Calculated properties

| Formula | Symmetry | Theory | Formation energy [eV/atom] |
|---|---|---|---|
| NpF4 | C2, #5 | r2SCAN | -3.90 |
| Na5NpO6 | C2/m | r2SCAN | -2.27 |